Computed values

Within HSE06 on r2SCAN geometries, an O atom (bonded to 1 In and 2 Ga; 2.99 Å from the defect) at interstitial H (charge -1; as H on metal; nearest metals Ga at 1.6 Å, Ga at 1.9 Å, Zn at 3.1 Å, In at 3.1 Å and Ga at 3.4 Å) in amorphous In-Ga-Zn oxide (In:Ga:Zn = 2:1:2) (remark: such values missed their lab check; a learned potential made the glass; usually not the lowest form at this charge; includes a lasting rearrangement of the glass) is found to have a quadrupole coupling C_Q of ¹⁷O of 4.83 MHz. A Hf atom (bonded to 6 O at 2.03 to 2.37 Å and 1 H at 2.17 Å; bonded to the added H; 3.0 Å into the amorphous HfO2 from the electrode's outer plane) at H on O's site (1.3 Å outside the electrode's outer plane) in a stack of W(110)–amorphous HfO2–W(110) junction with O added at an areal density of 6.2 nm⁻² was studied in r²SCAN (remark: one small model of the interface; the stack has a lower, rebuilt form), where its Bader charge of Hf (ground state) equals 2.55 e and its gain of electrons on the atom with a core hole (in the bands within about 1 eV of the Fermi level) equals 0.70.